Computed values

Compound; Space group; System; Theory; Remark; Free-to-bound emission linewidth at 300 K (electron capture in charge state -2) [eV]
AlTaO4; Pbcn; Ni on Ta's site; r²SCAN with HSE06 band edges; further charges may be stable; 0.64